anatase titanium dioxide (I4<sub>1</sub>/amd), vacancy–H complex (V<sub>Ti</sub>–H<sub>i</sub>), charge -3, C1 symmetry, local vibrational mode: the 2nd highest of 2, a bend or wag of H across its bond to O; PBEsol at r²SCAN's lattice; ω<sub>harm</sub> 1023 cm-1
wurtzite AlN (P63mc), B on Al's site next to interstitial H, charge -1, Cs symmetry, local vibrational mode: the highest of 5, mainly a stretch of B-H; HSE06 at r²SCAN's lattice; ω<sub>harm</sub> 2439 cm-1